First-principles data

r2SCAN with semicore states predicts that an O atom (bonded to 3 Ga at 1.85 to 2.08 Å) in amorphous multicomponent oxide with In, Ga and Zn cations in a mole ratio of 1:4:1 (quenched sample no. 6, free of defects) (remark: such values missed their lab check; a learned potential made the glass) has an oxygen-17 quadrupolar coupling C_Q of 5.39 MHz.

LAK on r2SCAN geometries predicts that an O atom (bonded to 3 Ga; 3.04 Å from the defect) at interstitial H (charge +1; as a hydroxyl; nearest metals Ga at 2.3 Å, Zn at 2.3 Å, Ga at 2.7 Å, Ga at 3.0 Å and Ga at 3.6 Å) in amorphous Ga-Zn-O with Ga:Zn = 5:1 (remark: such values missed their lab check; a learned potential made the glass) has an oxygen-17 quadrupolar coupling C_Q of 5.28 MHz.